DFT results

## a-SiO$_2$ with an OH site density of 4.1 sites/nm², reaction O-[C3H9Si]* + MoCl5 → O-MoCl4* + [C3H9Si]Cl at a full inhibitor layer of (dimethylamino)trimethylsilane (bound by SiMe3(NMe2) + H* → SiC3H9* + C2H7N; 2.8 per nm²), less one molecule per cell,, 1.45 nm² cell, gas at 10 Pa
transition-state theory on HSE06-D3(BJ)//r2SCAN+rVV10 results
remark: not checked against measurements; an unconfirmed saddle; one patch of a glass that a learned potential made; the slab has a lower form; with estimated vibrations
log10(net TOF / s⁻¹) at 250 °C, without competing reactions: -12.2
log10(net TOF / s⁻¹) at 400 °C, without competing reactions: -9.6
log10(net TOF / s⁻¹) at 550 °C, without competing reactions: -8.0